ωB97M-V/C-PCM//B3LYP-D4 gives aqueous-phase rupture of the Si–O linkage by H2O, facilitated by H3PO4, in aluminum silicate modeled as the cluster SiF3-OAl(OH)2(H2O) (associative pathway, 3 additional explicit waters, etchant concentration 1 mol/L) (remark: this method missed its lab check; the metal has fewer neighbors than in many solids, so may react far more easily than its film; the metal may hold too few waters; forms with a further bridge, which can be much lower, were left out) an effective activation Gibbs energy at 25 °C (maximum rise above the lowest preceding minimum, reactants included) of 56.3 kJ/mol and a log10 of the reaction rate per bond in 1/s from the Eyring equation at 25 °C with 1 M etchant of 2.9.
DLPNO-CCSD(T)/CBS//B3LYP-D4 plus ωB97M-V/SMD solvation predicts that neutral hydrolysis of the Ti–N bond of TiF3-NH2 (a model cluster for the oxidized titanium nitride surface) in water (hydrolysis pathway, in pure water, 3 extra water molecules treated explicitly) (remark: this method missed its lab check; the metal has fewer neighbors than in many solids, so may react far more easily than its film; the metal may hold too few waters; ωB97M-V's barriers on metals are below measured ones) has an effective activation Gibbs energy at 25 °C (maximum rise above the lowest preceding minimum, reactants included) of 51.7 kJ/mol and a per-bond log10 TST rate (rate in s⁻¹) in water alone at T = 25 °C of 3.7.
ωB97M-V/C-PCM//B3LYP-D4 gives the aqueous cleavage of the Si-Si bond of SiF3-SiH2BH3⁻ (a cluster model of boron-doped silicon) by F⁻ (3 added explicit waters, c(etchant) = 1 mol/L, associative path instead of the lowest path located) (remark: this method missed its lab check; rough, as a constrained structure stands in for a saddle; continuum solvation is poor at so high a charge) an effective activation Gibbs energy at 25 °C (maximum rise above the lowest preceding minimum, reactants included) of 143.9 kJ/mol.
LC-ωPBE-D3(BJ)/SMD//B3LYP-D4 gives the aqueous cleavage of the Si-C bond of SiF3-CH=CH2 (a cluster model of a low-k film, as made or after a plasma) by acid hydrolysis with H3O⁺ (associative pathway, 3 additional explicit waters, etchant concentration 1 mol/L) (remark: this method missed its lab check; probably too high, as the hydronium must stay beside the bond) an effective activation Gibbs energy at 25 °C (maximum rise above the lowest preceding minimum, reactants included) of 146.9 kJ/mol and a log10 of the reaction rate per bond in 1/s from the Eyring equation at 25 °C with 1 M etchant of -12.9.